Calculated properties

* gas-phase DEA reaction HfS2 + e⁻ → HfS + S⁻: CCSD(T)//ωB97X-D3(BJ) (remark: not checked against measurements) thermodynamic threshold (T = 0 K) 2.38 eV